| formula | case | theory | q_Bader(O) for one atom 3.1 Å from the defect center (lower of 2 distinct values at this distance) [e] | O QTAIM charge (single atom, 3.1 Å from the defect centre, higher-valued of 2 site types there) [e] | Bader charge on a single O atom at 3.3 Å from the defect centre [e] | Bader charge on a single O atom at 3.4 Å from the defect centre [e] | Bader charge on a single O atom at 3.5 Å from the defect centre [e] | Bader charge on a single O atom at 3.6 Å from the defect centre [e] |
|---|---|---|---|---|---|---|---|---|
| monoclinic HfO2 | Hf-site La adjacent to interstitial Cu (La_Hf–Cu_i), q = +2 | r2SCAN | -1.36 | -1.16 | -1.29 | -1.36 | -1.34 | -1.18 |